formula & symmetry & functional & shear modulus [GPa] & Young's modulus [GPa] \\
\hline
Cs3Pt2Hg7 & I4/mmm & r2SCAN+rVV10 & 9 & 25 \\
Zn4TeSe3 & I-42m & r2SCAN+rVV10 & 28 & 74 \\
PrEuPd4 & F-43m, No. 216 & DFT (r2SCAN) & 37 & 101 \\
Co2NiGe2 & Pmma, No. 51 & DFT (r2SCAN) & 98 & 251 \\
CuSn2Sb3 & P-3m1, No. 164 & r2SCAN+rVV10 & 24 & 63 \\
BaOs4Sb12 skutterudite & - & DFT (r2SCAN) & 58 & 147 \\
Ho2SnI2 & R-3m & r2SCAN+rVV10 & 15 & 38 \\
YInTe2 & R-3m, No. 166 & DFT (r2SCAN) & 21 & 51 \\
NiGeSb & Pbca, No. 61 & r2SCAN+rVV10 & 69 & 172 \\
Ba2LaCu2TaO8 & P4/mmm, No. 123 & DFT (r2SCAN) & 79 & 200 \\
Rh6CdSi3As & P-6m2 & DFT (r2SCAN) & 78 & 208 \\
L12 Pt3Cu & - & DFT (r2SCAN) & 77 & 209 \\
Zr2InC MAX phase & P63/mmc & r2SCAN+rVV10 & 91 & 222 \\
Er2CoGe6 & Cmce & r2SCAN+rVV10 & 71 & 174 \\
Cu2CdSiTeSe3 & Cm, No. 8 & DFT (r2SCAN) & 25 & 67 \\
NdPtSb & P6_3mc, No. 186 & DFT (r2SCAN) & 39 & 103 \\